DFT results

[RPBE on r2SCAN+rVV10 geometries] one Zn atom on defect-free freestanding single-layer 1T-SnS2 (remark: not checked against measurements; may not be converged): barrier to pass through the sheet from where it lands = 3.25 eV
[HSE06+rVV10 on r2SCAN+rVV10 geometries] single Ta adatom on a free-standing h-BN monolayer containing a divacancy (remark: not checked against measurements; leaving the opening costs more): barrier to pass through the sheet from where it lands = 0.98 eV
[r2SCAN+rVV10] one Al adatom on freestanding intact graphene with the in-plane lattice expanded by 2% biaxially (remark: not checked against measurements): barrier to pass through the sheet from where it lands = 8.27 eV
[rev-vdW-DF2 on r2SCAN+rVV10 geometries] Fe single atom on pristine 1H-phase MoSe2 monolayer, free-standing (remark: not checked against measurements): barrier to pass through the sheet from where it lands = 0.70 eV
[RPBE on r2SCAN+rVV10 geometries] Ru adatom on free-standing graphene with a H-passivated six-atom pore (one ring missing), one H on each of the 6 rim atoms (remark: not checked against measurements; a lower path may be missing; an electronic state is unsure; a trap on the path costs more to leave): barrier to pass through the sheet from where it lands = 0.94 eV
[RPBE on r2SCAN+rVV10 geometries] single Y atom on freestanding 1T-TiS2 monolayer with two S vacancies at nearest sites on opposite faces (remark: not checked against measurements; the empty opening is metastable; assumes that the spin changes freely): barrier to pass through the sheet from where it lands = 1.09 eV, barrier to pass through the sheet from its deepest site = 1.04 eV
[rev-vdW-DF2 on r2SCAN+rVV10 geometries] one Ti atom adsorbed on suspended graphene with an SW(55-77) defect (remark: not checked against measurements): barrier to pass through the sheet from where it lands = 3.24 eV
[r2SCAN+rVV10] one Mo atom on free-standing monolayer 1H-MoS2 with a 21.8° tilt boundary of pentagons and heptagons, with Mo-Mo bonds (remark: not checked against measurements; leaving the opening costs more): barrier to pass through the sheet from where it lands = 0.62 eV
[RPBE on r2SCAN+rVV10 geometries] Re single atom on pristine 1H-phase MoSe2 monolayer, free-standing (remark: not checked against measurements; a trap on the path costs more to leave): barrier to pass through the sheet from where it lands = 0.06 eV
[rev-vdW-DF2 on r2SCAN+rVV10 geometries] one Rh atom on defect-free freestanding single-layer 1T-PtS2 (remark: not checked against measurements; may not be converged; a trap on the path costs more to leave): barrier to pass through the sheet from where it lands = 2.09 eV
[rev-vdW-DF2 on r2SCAN+rVV10 geometries] V adatom on free-standing bicrystalline graphene with a pentagon-heptagon tilt boundary, θ = 21.8° (remark: not checked against measurements; assumes that the spin changes freely): barrier to pass through the sheet from where it lands = 3.95 eV
[RPBE on rev-vdW-DF2 geometries] one Mn atom on free-standing monolayer 1H-TaS2 with one S vacancy in the upper face (remark: not checked against measurements; assumes that the spin changes freely): barrier to pass through the sheet from where it lands (from above) = 2.52 eV, barrier to pass through the sheet from where it lands (from below) = 2.55 eV
[r2SCAN+rVV10] one Sc atom on a freestanding ML h-BN membrane with a tetra-vacancy (N site and its three nearest-neighbour sites empty) (remark: not checked against measurements; leaving the opening costs more): barrier to pass through the sheet from where it lands = 0.00 eV
[rev-vdW-DF2 on r2SCAN+rVV10 geometries] individual Ca atom on a free-standing 1H-WS2 membrane with a single-atom W vacancy (remark: not checked against measurements; a trap on the path costs more to leave; leaving the opening costs more): barrier to pass through the sheet from where it lands = 0.58 eV
[HSE06+rVV10 on r2SCAN+rVV10 geometries] one Ga atom on free-standing monolayer 1H-MoS2 with Nb in place of one Mo (remark: not checked against measurements): barrier to pass through the sheet from where it lands = 5.93 eV
[r2SCAN+rVV10] one K atom on free-standing single-layer h-BN with a one-ring hole of six atoms, mono-H-terminated at its 6 rim atoms (remark: not checked against measurements): barrier to pass through the sheet from where it lands = 1.63 eV
[RPBE on r2SCAN+rVV10 geometries] one Rh atom on free-standing monolayer 1H-MoS2 with Re in place of one Mo (remark: not checked against measurements): barrier to pass through the sheet from where it lands = 4.52 eV
[r2SCAN+rVV10] one Au atom on free-standing monolayer h-BN with a single B vacancy (remark: not checked against measurements; assumes that the spin changes freely; leaving the opening costs more): barrier to pass through the sheet from where it lands = 0.85 eV
[rev-vdW-DF2 on r2SCAN+rVV10 geometries] one K atom on free-standing monolayer 1T-HfSe2 with one Se vacancy in the upper face (remark: not checked against measurements; may not be converged): barrier to pass through the sheet from where it lands (from above) = 4.48 eV, barrier to pass through the sheet from where it lands (from below) = 4.55 eV
[HSE06+rVV10 on r2SCAN+rVV10 geometries] isolated Pd atom on free-standing monolayer h-BN with a four-atom hole (one N and its 3 neighbours) passivated by one H on each of its 6 rim atoms (remark: not checked against measurements): barrier to pass through the sheet from where it lands = 0.63 eV
[rev-vdW-DF2 on r2SCAN+rVV10 geometries] single W atom on freestanding graphene with a double vacancy (remark: not checked against measurements; assumes that the spin changes freely; leaving the opening costs more): barrier to pass through the sheet from where it lands = 1.79 eV
[RPBE on r2SCAN+rVV10 geometries] one Li atom on free-standing monolayer 1H-MoS2 with Re in place of one Mo (remark: not checked against measurements): barrier to pass through the sheet from where it lands = 3.35 eV
[HSE06+rVV10 on r2SCAN+rVV10 geometries] one Na atom on suspended single-layer 1H-WSe2 with a pair of neighbouring V_Se in the upper face (remark: not checked against measurements): barrier to pass through the sheet from where it lands (from above) = 6.13 eV, barrier to pass through the sheet from where it lands (from below) = 5.56 eV
[r2SCAN+rVV10] free-standing monolayer 1H-MoS2 with one Nb_Mo substitutional defect and one adsorbed Ir atom (remark: not checked against measurements; assumes that the spin changes freely): barrier to pass through the sheet from where it lands = 3.15 eV
[r2SCAN+rVV10] one Na atom on unsupported 1T-PtSe2 monolayer with one missing Pt atom (remark: not checked against measurements): barrier to pass through the sheet from where it lands (from above) = 0.95 eV, barrier to pass through the sheet from where it lands (from below) = 0.97 eV
[RPBE on r2SCAN+rVV10 geometries] one Ir atom on suspended single-layer 1H-WSe2 with a pair of neighbouring V_Se in the upper face (remark: not checked against measurements; from below, a trap on the path costs more to leave): barrier to pass through the sheet from where it lands (from above) = 3.31 eV, barrier to pass through the sheet from where it lands (from below) = 0.19 eV
[r2SCAN+rVV10] single Fe atom on freestanding pristine graphene (remark: not checked against measurements; assumes that the spin changes freely): barrier to pass through the sheet from where it lands = 7.34 eV
[rev-vdW-DF2 on r2SCAN+rVV10 geometries] one Mo atom on free-standing graphene with a single C vacancy, at 6% biaxial tension (remark: not checked against measurements; leaving the opening costs more): barrier to pass through the sheet from where it lands = 1.82 eV
[r2SCAN+rVV10] one Co adatom on unsupported graphene with a double vacancy whose 4 dangling bonds are each capped by one H (remark: not checked against measurements; a trap on the path costs more to leave; assumes that the spin changes freely): barrier to pass through the sheet from where it lands = 0.72 eV
[RPBE on r2SCAN+rVV10 geometries] one K atom on suspended single-layer 1H-WSe2 with a pair of neighbouring V_Se in the upper face (remark: not checked against measurements): barrier to pass through the sheet from where it lands (from above) = 8.18 eV, barrier to pass through the sheet from where it lands (from below) = 7.73 eV
[r2SCAN+rVV10] one Ru atom on defect-free freestanding single-layer 1T-HfS2 (remark: not checked against measurements; assumes that the spin changes freely): barrier to pass through the sheet from where it lands = 2.62 eV
[rev-vdW-DF2 on r2SCAN+rVV10 geometries] one Ti atom on free-standing monolayer 1H-WS2 with two S vacancies, one in each face and as close as they can be (remark: not checked against measurements): barrier to pass through the sheet from where it lands = 4.35 eV